DFT results

* Hf2VPtN (space group P4/mmm): r2SCAN D(E) averaged from about 0.4 eV below to about 0.4 eV above E_F 0.676 states/eV per atom
* BaNiSi (space group Cmce), (001) surface, 11.3 Å film: BEEF-vdW (remark: doubtful: it includes the strain energy of another functional's geometry) surface energy 1.09 J/m²
* (100) CaZn2AlSi surface (space group Imm2), slab thickness = 12.0 Å: HSE06 (remark: doubtful: it includes the strain energy of another functional's geometry) surface energy 0.99 J/m²
* La2Pd5Ge2 (space group P4/mmm), neutral Ge-on-Pd antisite (14-fold site), 36-atom cell: r2SCAN average outward displacement of the defect's nearest neighbors 0.008 angstrom, largest atomic shift in the host crystal 0.085 angstrom
* AuAg8In3 (space group P3m1): r2SCAN unit-cell parameter a 3.046 angstrom, length of lattice vector c 28.14 angstrom
* TiNbSn4 (space group I4/mcm), neutral vacancy on the Ti sublattice, cell size N_atoms = 24: PBEsol D(E) averaged from about 0.4 eV below to about 0.4 eV above E_F 0.604 states/eV per atom
* GaSb (space group I-4m2): vdW-DF3-opt2 (remark: doubtful: it includes the strain energy of another functional's geometry) formation energy from the elements 0.02 eV atom⁻¹; vs measured: GaSb (F-43m): formation enthalpy = -9.9 kcal/mol (298 K)
* HgGaTeI, sheet: SCAN+rVV10 (remark: doubtful) conduction band minimum below the vacuum level 3.95 eV